Calculated properties

[r²SCAN] cubic MgZr3 (Pm-3n, No. 223): crystal density = 5.43 g/cm3, energy relative to competing phases = 128 meV atom⁻¹, cohesive energy (E_coh) = 4.58 eV/atom, density of states at the Fermi level = 1.19 per eV per atom
[r²SCAN] orthorhombic Ba7SiN6 (Pbcn, No. 60): crystal density = 5.91 g/cm3, energy relative to competing phases = 43 meV atom⁻¹, cohesive energy (E_coh) = 4.20 eV/atom
[r²SCAN] tetragonal LaMn4Al8 (I4/mmm, No. 139): crystal density = 4.53 g/cm3, energy relative to competing phases = 17 meV atom⁻¹, cohesive energy (E_coh) = 3.85 eV/atom, density of states at the Fermi level = 0.35 per eV per atom
[r2SCAN+rVV10] monoclinic SrMgIn2 (P21/m, No. 11), spin-restricted: crystal density = 5.06 g/cm3, cohesive energy (E_coh) = 2.67 eV/atom, density of states at the Fermi level = 0.376 per eV per atom
[r²SCAN] cubic Fe3Ir (Fm-3m, No. 225): crystal density = 11.74 g/cm3, energy relative to competing phases = 7 meV atom⁻¹, cohesive energy (E_coh) = 5.44 eV/atom, density of states at the Fermi level = 0.28 per eV per atom
[r2SCAN+rVV10] zinc blende Ge0.5Si0.5 (F-43m, No. 216): crystal density = 3.95 g/cm3, energy relative to competing phases = 13 meV atom⁻¹, cohesive energy (E_coh) = 4.43 eV/atom
[r²SCAN] orthorhombic CuNiS2 (Cmc21, No. 36): crystal density = 4.73 g/cm3, energy relative to competing phases = 20 meV atom⁻¹, cohesive energy (E_coh) = 3.99 eV/atom, density of states at the Fermi level = 0.14 per eV per atom
[r²SCAN] orthorhombic Co2CuGe2 (Pnma, No. 62): crystal density = 8.47 g/cm3, energy relative to competing phases = 127 meV atom⁻¹, cohesive energy (E_coh) = 4.18 eV/atom, density of states at the Fermi level = 0.44 per eV per atom
[r²SCAN] monoclinic Sr2Mg3H10 (C2/m, No. 12): crystal density = 2.50 g/cm3, energy relative to competing phases = 1 meV atom⁻¹, cohesive energy (E_coh) = 2.58 eV/atom
[r²SCAN] rhombohedral RaMg2(AsO4)2 (R-3, No. 148): crystal density = 5.22 g/cm3, energy relative to competing phases = -36 meV atom⁻¹, cohesive energy (E_coh) = 4.91 eV/atom
[r²SCAN] GaSbO4 (P21/c): crystal density = 6.54 g/cm3, energy relative to competing phases = -100 meV atom⁻¹, cohesive energy (E_coh) = 4.59 eV/atom; vs observed: GaSbO4 (tetragonal, P42/mnm): density 6.57 g/cm³
[r2SCAN+rVV10] rhombohedral Sr2N (R-3m, No. 166): crystal density = 3.57 g/cm3, energy relative to competing phases = -94 meV atom⁻¹, cohesive energy (E_coh) = 3.62 eV/atom, density of states at the Fermi level = 0.29 per eV per atom; vs observed: density 3.547 g/cm³ (X-ray)
[r2SCAN+rVV10] trigonal Nb3SBr4Cl3 (P3m1, No. 156): crystal density = 4.68 g/cm3, energy relative to competing phases = 26 meV atom⁻¹, cohesive energy (E_coh) = 4.40 eV/atom
[r²SCAN] monoclinic InAsTe3 (P21/c, No. 14): crystal density = 5.45 g/cm3, energy relative to competing phases = 89 meV atom⁻¹, cohesive energy (E_coh) = 2.56 eV/atom
[r2SCAN+U] Ba3Mn2RuO9 (C2/m): crystal density = 6.26 g/cm3, energy relative to competing phases = 19 meV atom⁻¹
[r²SCAN] orthorhombic Sr3Zn4 (Immm, No. 71): crystal density = 4.32 g/cm3, energy relative to competing phases = 2 meV atom⁻¹, cohesive energy (E_coh) = 1.83 eV/atom, density of states at the Fermi level = 0.90 per eV per atom